Calculated properties

DFT-r2SCAN predicts that the Σ3 (112)[1-10] symmetric tilt grain boundary in fcc Cu (remark: this method missed its lab check) has an excess energy of the grain boundary per unit area of 0.657 J/m2 and an excess volume per area, ΔV/A of 0.10 Å.

r²SCAN + T-matrix and Boltzmann transport gives Ca on Sn's site in rutile SnO2 (P42/mnm) (charge -2, no free-carrier scattering, 1e20 defects/cm³) (remark: this method missed its lab check on dopants that give free carriers; the defect's scattering is probably a little low) a ⟨τ_ph-def⁻¹⟩ at 1.5 THz (IFC perturbation only) of 0.74 ns⁻¹, a ⟨τ_ph-def⁻¹⟩ at 2 THz (IFC perturbation only) of 4.7 ns⁻¹, a ⟨τ_ph-def⁻¹⟩ at 3 THz (IFC perturbation only) of 52 ns⁻¹, a ⟨τ_ph-def⁻¹⟩ at 4 THz (IFC perturbation only) of 61 ns⁻¹, a ⟨τ_ph-def⁻¹⟩ at 6 THz (IFC perturbation only) of 100 ns⁻¹ and a ⟨τ_ph-def⁻¹⟩ at 8 THz (IFC perturbation only) of 92 ns⁻¹.

DFT-PBEsol predicts that the band of the antisymmetric Si-N stretch of NH bonded to two Si (mixed with the bend of NH bonded to two Si; one mode per cell) at the reacting site after the step N-H* + MoF6 → N-MoF5* + HF on (0001) surface of β-Si₃N₄ bearing 6.0 NH₂ and 6.0 NH per square nanometer (1.5 nm² cell) (remark: the product may have lower forms) has a mean length of the bonds involved in the stretch of 1.716 Å.

ωB97M-V//PBE0-D3(BJ) predicts that the gas-phase reaction Si(NMe2)3(OEt) → SiH(NMe2)3 + MeCHO (remark: not checked against measurements) has a ΔH_rxn at 298 K of 184.8 kJ/mol, a reaction free energy at 298 K and 1 bar of 130 kJ/mol, a reaction free energy at 500 K and 1 bar of 92 kJ/mol and a reaction free energy at 700 K and 1 bar of 54 kJ/mol.

transition-state theory on optB88-vdW//r²SCAN+rVV10 gives pentakis(dimethylamido)tantalum adsorbed on a full inhibitor layer of acetylacetone (enol) (bound by Hacac → C5H7O2* + ½ H2; 2.5 per nm²), less one molecule per cell, on clean Ru(0001) (1.57 nm² cell, gas at 10 Pa) (remark: not checked against measurements; with estimated vibrations) a log₁₀ of the equilibrium fractional surface coverage of the undissociated molecule at 250 °C, reactions excluded of -4.4.

optB88-vdW on rev-vdW-DF2 geometries predicts that an ordered monolayer of the alkyne C20H38 (R-C≡CH → RCC* + ½ H2, R = octadecyl) on clean Au(111) (3.92 molecules per nm², 2 per cell) (remark: not checked against measurements; without the herringbone reconstruction) has a monolayer formation energy per molecule from the uncoated substrate and the vapor (negative values favorable) of -1.81 eV.

PBE0-D3(BJ)//ωB97X-D3(BJ) predicts that the reactant complex of the gas-phase oxidative addition Mo(CO)5 + CH3OH → MoH(CH3O)(CO)5 (singlet) (remark: not checked against measurements) has a H_rel (298 K, separated reactants as zero) of -86.1 kJ/mol.

DFT-HSE06 predicts that vacancy-assisted diffusion of substitutional zirconium on gallium sites in beta-gallia (C2/m) (path: the lowest for long-range travel along one line, charge -2) (remark: depends on the cell's size; a rival form or path lies close; not checked against measurements) has a lowest principal value of the elastic dipole difference, saddle point minus orientation-averaged ground state (positive = expansive) of -5.9 eV, an intermediate principal value of the saddle-point elastic dipole tensor relative to the orientation-averaged ground state (positive = expansive) of -0.3 eV and a max. principal value of the migration dipole tensor, transition state minus orientational average of the ground state (> 0 for expansion) of 16.2 eV.

optB86b-vdW on r²SCAN geometries gives Cu on Ta's site in Ta5N6 (P63/mcm) (the lowest of the inequivalent sites) (remark: not checked against measurements) a heat of solution of copper (references: bulk Cu and bulk Ta) of 2.08 eV.

harmonic transition-state theory on r²SCAN+rVV10//rev-vdW-DF2 gives the transfer of one hydrogen atom from adsorbed CH₃N to the Mo/N-terminated β-Mo₂N(001) surface to leave adsorbed CH₂N (remark: the same calculation in rev-vdW-DF2 missed its lab check on barriers) a log₁₀ of the forward rate constant k_f (s⁻¹) at 200 °C of 8.9, a log₁₀ of the forward rate constant k_f (s⁻¹) at 300 °C of 9.4, a log₁₀ of the forward rate constant k_f (s⁻¹) at 400 °C of 9.8 and a log10 of the reverse rate coefficient in s⁻¹ per surface site at 300 °C, for unit coverages of the reacting species of 6.8.

HSE06 on r²SCAN geometries gives an O atom (bonded to 3 In and 1 Zn at 2.10 to 2.21 Å) in amorphous In-Zn oxide (In:Zn = 5:1) (defect-free, quenched sample 2) (remark: such values missed their lab check; a learned potential made the glass) a C_Q(¹⁷O) of -1.17 MHz.

DFT-r2SCAN predicts that an H atom (of a hydroxyl; nearest O at 0.972 and 2.11 Å; its O has Zn at 2.12 Å (which has 5 O), Zn at 2.14 Å (4 O), In at 2.25 Å (5 O)) at an O vacancy holding two H (charge +2; as one H on metal and a hydroxyl; the missing O was bonded to 1 In and 3 Zn; nearest metals Zn at 2.0 Å, Zn at 2.3 Å, Zn at 2.4 Å, In at 2.4 Å and Zn at 3.2 Å) in a-In-Zn-O (cation ratio In:Zn = 1:3) (remark: such values missed their lab check, which had only other elements; a learned potential made the glass) has an electric quadrupole coupling constant C_Q of the ²H nucleus of 0.276 MHz and an EFG tensor asymmetry of 0.04.

r²SCAN+rVV10 predicts that the reaction Si-O + H2O → Si-OH + H-O of one molecule with one Si-O bond in Zn₂SiO₄ (amorphous) (at one 1.6 Å bond picked for a low transition state, with the attacked Si bonded to 4 O, and the leaving O to 1 Si and 1 Zn at an angle of 109° to the bond, with the molecule beside it, before it reacts) (remark: a learned potential made the glass; other bonds change too) has a net atomic charge on the attacked Si (Bader) of 3.23 e, a QTAIM charge of the leaving O atom of -1.50 e, a Bader charge on the O atom of the molecule of -1.32 e and a Bader charge q(H) of the transferred atom of 0.67 e.

DFT-r2SCAN gives an In atom (bonded to 5 O; 3.06 Å from the defect) at an O vacancy holding two H (charge +2; as one H on metal and a hydroxyl; the missing O was bonded to 3 In; nearest metals In at 2.0 Å, In at 2.1 Å, In at 2.3 Å, Zn at 3.1 Å and In at 3.2 Å) in a-InGaZnO₄ (remark: such values missed their lab check, which had only other elements; a learned potential made the glass) a ¹¹⁵In C_Q of 292 MHz and an EFG tensor asymmetry of 0.44.

DFT-PBEsol gives a periodic (110) heterostructure of alternating B1-phase MgO and BeO layers (4 and 2 cation planes in turn, stress-free, space group P21, pseudocubic axes a ≤ b) (remark: not checked against measurements) a unit-cell dimension a of 3.894 Å, a lattice parameter b of 4.288 Å, a cell parameter along the c axis of 4.357 Å, a V/f.u. of 18.16 Å^3 and a maximum deviation from 90° of the angles between lattice vectors of 3.2 deg.

r²SCAN+rVV10 gives a single Au adatom at a close-packed step of Mo(110) (remark: the slab's magnetism may be an artefact) a first-neighbor distance to Mo at the foot of the step of 2.66 Å, a Bader atomic charge at the step foot of -0.72 e and a Hirshfeld spin moment, absolute value, at the step's foot of 0.00 μ_B.